In2NpCl6 (space group P42/mnm)
functional: r2SCAN+U
convex hull distance ΔE_hull: 138 meV per atom
ρ_calc: 3.46 g/cm³

Sr3Pr2UP6 (space group C2/m)
functional: r2SCAN+rVV10
remark: 4f levels left out
convex hull distance ΔE_hull: 32 meV per atom
ρ_calc: 5.04 g/cm³
formation enthalpy with spin-orbit coupling: -1.422 eV atom⁻¹